DFT results

According to PET-OMAD-S (machine-learned potential), SnAlAg6Mg8 (I4/mmm, tetragonal) (remark: doubtful: it relaxed to a cell whose proportions differ from the given one's by over 8%) has a C44 of 32.20 GPa, a ν (Hill average) of 0.360, a speed of sound (longitudinal, polycrystalline) of 3.952 km/s, a transverse wave speed c_T in a polycrystalline solid of 1.849 km/s and a θ_D from elastic constants of 234.2 K.